DFT results

- Ru(0001) with a 0.25 ML p(2×2) O overlayer in hcp hollow sites, reaction MoO2Cl2 → MoO2Cl* + Cl* (dissociative adsorption), 1.01 nm² slab cell: rev-vdW-DF2//r2SCAN+rVV10 (remark: r2SCAN+rVV10 missed its lab check on barriers; a barrierless path may exist; the path was followed in a higher electronic state) forward reaction barrier from the adsorbed state 0.27 eV, ΔE‡ measured from the infinitely separated reactants -1.70 eV, backward reaction barrier 0.30 eV
- dried a-SiO$_2$ slab with a free OH coverage of 1.4 nm⁻² and strained Si exposed at the surface, C atom (bonded to 3 H and Si; one of 3 alike) of intact adsorbed SiHMe3, adsorbate coverage of 0.69 per nm²: HSE06 ΔSCF on r2SCAN+rVV10 geometries (remark: its lab check passed, but had no case like this; one small patch, and a learned potential made the glass; the surface is metastable, as it has a lower form; at best metastable, as a reacted form is lower) E$_B$(C 1s) (adsorbate-free surface E$_{vac}$ = 0, calibrated to one experimental line) 290.52 eV
- reaction Mo(Cp)* → Mo(cyclo[CCHCHCHCH])* + H* on Si-terminated tetragonal MoSi2(112): optB88-vdW//rev-vdW-DF2 (remark: the same calculation in rev-vdW-DF2 missed its lab check) forward activation barrier from the adsorbed reactant 2.16 eV
- zinc-blende gallium arsenide (F$\bar{4}$3m), hydrogen-boron pair (H$_{\mathrm{i}}$–B$_{\mathrm{Ga}}$), charge +1, atom: Ga with 1 H at 1.92 Å and 3 As at 2.39 to 2.40 Å, 1.9 Å from the defect: r2SCAN ΔSCF (remark: such values missed their lab check, which had only other elements; one k-point can split like atoms by about 0.3 eV) ΔE$_B$(Ga 2p) relative to the perfect crystal 0.75 eV, initial-state contribution to the Ga 2p core-level shift relative to the perfect crystal 0.77 eV, ΔE$_B$(Ga 2p) due to final-state effects (vs. the pristine host) -0.02 eV